Simulation summary

PBE+U run on strontium calcium vanadium oxide (Sr2CaV2O6) in Imm2 finished: maximum site-projected spin moment = 1.850 Bohr magnetons
LAK run on ordered Mg0.5Zn0.5FeF5 in C2 (remark: not the ground state) finished: maximum site-projected spin moment = 4.315 Bohr magnetons